{"formula": "TiRu", "sg": "No. 221", "case": "nitrogen trapped by the ruthenium vacancy, N with 1 Ru and 4 Ti neighbors, incl. Ru vacancy formation, μ_N from NH3 with H2 as product, μ_Ru from pure Ru", "xc": "r²SCAN", "remark": "not checked against measurements", "solution energy (without zero-point energy) [eV]": 1.93, "solution energy (with zero-point energy) [eV]": 1.52}
{"formula": "V2AlC (vanadium aluminum carbide)", "sg": "No. 194", "case": "Mn_V", "xc": "RPBE on r²SCAN geometries", "remark": "not checked against measurements", "solution energy (against bulk Mn and bulk V) [eV]": 0.93}
{"formula": "IrO2 (iridium oxide)", "sg": "No. 136", "case": "Mn_O, chemical potentials bounded by the elemental phases or spontaneous vacancy formation, competing compounds not considered", "xc": "PBEsol on r²SCAN geometries", "remark": "not checked against measurements", "solution energy (Ir-rich, Mn from bulk Mn) [eV]": 3.15, "solution energy (O-rich, Mn from bulk Mn) [eV]": 4.47}
{"formula": "WSi2 (tungsten disilicide)", "sg": "No. 139", "case": "Sb_Si, chemical potentials bounded by the elemental phases or spontaneous vacancy formation, competing compounds not considered", "xc": "RPBE on r²SCAN geometries", "remark": "not checked against measurements; may not be converged with the cell's size", "solution energy (W-rich, Sb from bulk Sb) [eV]": 2.24, "solution energy (Si-rich, Sb from bulk Sb) [eV]": 2.70}